Calculated properties

r2SCAN+U run on K₃MnF₆ (space group P2₁/c) finished: average volume per atom = 16.5 Å3/atom
DFT-r2SCAN run on MnTaO₄ (space group I4₁md) finished: max. atomic moment = 3.32 Bohr magnetons, μ_0M_s = 0.70 T
DFT-PBE run on GdPt₉ (space group R3̄m) finished: D_calc = 18.32 g cm⁻³, formation energy ΔEcp relative to the most competing phases = 120 meV/atom, cohesive energy (E_coh) = 5.65 eV/atom, density of states at the Fermi level = 1.06 per eV per atom
DFT-r2SCAN run on K₂PdSe₂ (space group Immm) finished: D_calc = 4.20 g cm⁻³, formation energy ΔEcp relative to the most competing phases = -54 meV/atom, cohesive energy (E_coh) = 3.23 eV/atom
DFT-r2SCAN run on CoOsIr (space group Ama2) finished: magnetic moment = 0.49 μB/atom
DFT-r2SCAN run on Cs₂KMg₃P₃ (space group P6̄2m) finished: enthalpy of formation = -0.62 eV/atom
r2SCAN, from the elastic constants run on Sr₂ZnTeO₆ (space group P2₁/c) finished: polycrystalline longitudinal sound velocity = 5.86 km s⁻¹, polycrystalline shear wave velocity vs = 2.96 km s⁻¹, Debye temperature (TD) derived from the elastic tensor = 419 K
r2SCAN+rVV10 run on RbBe₃H₇ (space group P1) finished: calculated Eg (direct) = 4.89 eV